a Ge dangling bond with two Ge and one Si back-bond near the SiO<sub>2</sub>/Si<sub>0.25</sub>Ge<sub>0.75</sub>(001) interface, the Si<sub>0.25</sub>Ge<sub>0.75</sub> relaxed (0.5 Å into the Si0.25Ge0.75 from interface 2, total charge +1, reaction: Ge-H → bare Ge + H in a nearby bond) was studied in HSE06 hybrid DFT (remark: one path at one site in one model; the products have a lower arrangement; this method missed its lab check), where its energy of the final state relative to the neutral passivated site alone and a hole at the valence edge of Si0.25Ge0.75 equals 1.96 eV.